* C38-type manganese aluminum germanide(100) surface, slab thickness = 7.7 Å: SevenNet-0 (machine-learned potential) surface energy 0.99 J/m²